Computed values

r2SCAN+rVV10//rev-vdW-DF2 run on cyclo[CCHCHCHCH]* → cyclo[CCCHCHCH]* + H* on Ru(10-11) (remark: not checked against measurements) finished: reaction energy for separately adsorbed reactants and products = -0.15 eV
optB88-vdW//r2SCAN+rVV10 run on a-SiO2 with an OH site density of 4.1 sites/nm², reaction O-H* + Ru(EtCp)2 → O-Ru(EtCp)* + EtCpH (Ru(EtCp)2 = bis(ethylcyclopentadienyl)ruthenium) at a full inhibitor layer of butyl(dimethylamino)dimethylsilane (bound by SiMe2(nBu)(NMe2) + H* → SiC6H15* + C2H7N; 2.1 per nm²), 1.45 nm² supercell (remark: not checked against measurements; one patch of a glass that a learned potential made; the separated products may be too high; the slab has a lower form) finished: reaction energy between isolated reactants and isolated products = 2.00 eV
RPBE//rev-vdW-DF2 run on CH3NC(CH3)O* → CH3C(O)NCH2* + H* on Ir(111) (remark: not checked against measurements) finished: reaction energy for separately adsorbed reactants and products = 0.20 eV
optB88-vdW//rev-vdW-DF2 run on conversion of NH2* + O* to NH* + OH* on the N termination of ε-TaN(10-11) (remark: not checked against measurements) finished: reaction energy for separately adsorbed reactants and products = 0.49 eV
RPBE//rev-vdW-DF2 run on RhCl3* + Zn* -> RhCl2* + ZnCl* on Rh (111) (remark: this method puts whole depositions too far uphill) finished: reaction energy for separately adsorbed reactants and products = -0.55 eV
rev-vdW-DF2//r2SCAN+rVV10 run on Mo(110) surface, no adsorbates or surface termination groups, reaction W(CO)5* → W(CO)4* + CO* (further dissociation; following W(CO)6 → W(CO)5* + CO*; the grafted W is bonded to four Mo of the surface), 1.12 nm² surface cell (remark: not checked against measurements; the initial surface has a lower form) finished: energy change of the reaction = 0.29 eV, best-site reaction energy to the product, among the sites sampled = 0.01 eV
r2SCAN+rVV10//rev-vdW-DF2 run on reaction NiCp2* → Ni(cyclo[CCHCHCHCH])(Cp)* + H* on Ni-terminated δ-Ni2Si(100) (axes b < a < c) (remark: this method puts whole depositions too far uphill) finished: reaction energy for separately adsorbed reactants and products = -2.51 eV
HSE06-D3(BJ)//r2SCAN+rVV10 run on Si(100)-(2×1):H with one H per dimer atom, reaction Si-H* + MoOF4 → Si-F* + MoHOF3, 1.18 nm² supercell (remark: not checked against measurements) finished: final-state energy with products adsorbed, relative to reactants at infinite separation = -0.44 eV, reaction energy between isolated reactants and isolated products = 0.08 eV, desorption energy of the gaseous by-product = 0.53 eV
RPBE//rev-vdW-DF2 run on CH2CH* → CH2C* + H* on Cu(111) (remark: not checked against measurements) finished: reaction energy for separately adsorbed reactants and products = 0.33 eV
r2SCAN+rVV10 run on bare W(110), reaction Ru(tmm)(CO)3 → Ru(tmm)(CO)2* + CO* (Ru(tmm)(CO)3 = tricarbonyl(trimethylenemethane)ruthenium) at a full inhibitor layer of (dimethylamino)trimethylsilane (bound by SiMe3(NMe2) → SiC5H14N* + ½ H2; 2.0 per nm²), 1.48 nm² cell (remark: not checked against measurements; the inhibitors move aside, over an unknown barrier) finished: final-state energy with products adsorbed, relative to reactants at infinite separation = -3.66 eV
r2SCAN+rVV10 run on a-HfO2 with an OH site density of 6.7 sites/nm², reaction [C4H10O3Si]H* + HfCp(NMe2)3 → [C4H10O3Si]Hf(C5H5)(NMe2)2* + HNMe2 (HfCp(NMe2)3 = (cyclopentadienyl)tris(dimethylamido)hafnium) at a full inhibitor layer of butyltrihydroxysilane (bound by Si(nBu)(OH)3 + OH* → SiC4H11O3* + H2O; 4.2 per nm²), 1.19 nm² supercell (remark: not checked against measurements; one patch of a glass that a learned potential made; the reference layer relaxed to a lower form; the separated products may be too high) finished: reaction energy between isolated reactants and isolated products = -0.68 eV
optB88-vdW//rev-vdW-DF2 run on C2H5* → C2H4* + H* on the Si-terminated TaSi2(10-12) surface (remark: not checked against measurements) finished: reaction energy for separately adsorbed reactants and products = 0.36 eV
optB88-vdW//rev-vdW-DF2 run on CHCHCC* dissociation to CCHCC* + H* on Si-terminated PtSi(011) (cell axes ordered b < a < c) (remark: not checked against measurements) finished: reaction energy for separately adsorbed reactants and products = 0.75 eV
optB88-vdW//rev-vdW-DF2 run on AlH(CH3)Cl* → AlHCl* + CH3* on Al/Sc-terminated Al3Sc(111) (remark: this method puts whole depositions too far uphill) finished: reaction energy for separately adsorbed reactants and products = 0.12 eV
ωB97M-V//r2SCAN+rVV10 run on hydroxylated monoclinic ZrO2(-111) with 4.5 bridging OH nm⁻², reaction O-[C5H13O2Si]* + Hf(NMe2)4 → O-Hf(NMe2)3* + [C5H13O2Si]NMe2* (Hf(NMe2)4 = tetrakis(dimethylamido)hafnium) at a full inhibitor layer of trimethoxy(propyl)silane (bound by Si(nPr)(OMe)3 + H* → SiC5H13O2* + CH4O; 2.3 per nm²), less one molecule per cell,, 1.33 nm² supercell (remark: not checked against measurements) finished: final-state energy with products adsorbed, relative to reactants at infinite separation = -0.50 eV
RPBE//rev-vdW-DF2 run on the reaction NH* → H* + N* on Al/Ni-terminated NiAl(110) (remark: not checked against measurements) finished: reaction energy for separately adsorbed reactants and products = 0.57 eV